Calculated properties

We ran r²SCAN on La4RuIn2 (space group P21/m) and found that its mean atoms-in-molecules (AIM) basin volume for La is 27.8 Å³, its mean atoms-in-molecules (AIM) basin volume for Ru is 28.0 Å³ and its mean atoms-in-molecules (AIM) basin volume for In is 38.4 Å³. We ran r²SCAN on SrCoAgP (space group P4/nmm) and found that its mean atoms-in-molecules (AIM) basin volume for Sr is 19.7 Å³, its mean atoms-in-molecules (AIM) basin volume for Co is 11.8 Å³, its mean atoms-in-molecules (AIM) basin volume for Ag is 26.6 Å³ and its mean atoms-in-molecules (AIM) basin volume for P is 22.4 Å³. We ran r²SCAN+rVV10 on La5Sn2Te2 (space group Cmce) and found that its mean atoms-in-molecules (AIM) basin volume for La is 26.5 Å³, its mean atoms-in-molecules (AIM) basin volume for Sn is 38.0 Å³ and its mean atoms-in-molecules (AIM) basin volume for Te is 43.0 Å³. When Ba<sub>3</sub>Ag<sub>4</sub>Ga<sub>2</sub> (space group C2/m) is calculated with r²SCAN, the mean atoms-in-molecules (AIM) basin volume for Ba is 29.5 Å³, the mean atoms-in-molecules (AIM) basin volume for Ag is 30.4 Å³ and the mean atoms-in-molecules (AIM) basin volume for Ga is 28.7 Å³. When CoIr (space group Pnma) is calculated with r²SCAN, the mean atoms-in-molecules (AIM) basin volume for Co is 9.7 Å³ and the mean atoms-in-molecules (AIM) basin volume for Ir is 15.6 Å³. When Na<sub>3</sub>Mn<sub>4</sub>Te<sub>6</sub> (space group C2/m) is calculated with r²SCAN+rVV10, the mean atoms-in-molecules (AIM) basin volume for Na is 10.1 Å³, the mean atoms-in-molecules (AIM) basin volume for Mn is 16.1 Å³ and the mean atoms-in-molecules (AIM) basin volume for Te is 47.7 Å³. We ran r²SCAN on Ca<sub>5</sub>AuIn<sub>4</sub> (space group P4/mmm) and found that its mean atoms-in-molecules (AIM) basin volume for Ca is 15.2 Å³, its mean atoms-in-molecules (AIM) basin volume for Au is 36.5 Å³ and its mean atoms-in-molecules (AIM) basin volume for In is 40.0 Å³. We ran r²SCAN on TaNb<sub>5</sub>Sb<sub>2</sub> (space group P-4m2) and found that its mean atoms-in-molecules (AIM) basin volume for Ta is 17.8 Å³, its mean atoms-in-molecules (AIM) basin volume for Nb is 16.7 Å³ and its mean atoms-in-molecules (AIM) basin volume for Sb is 23.0 Å³.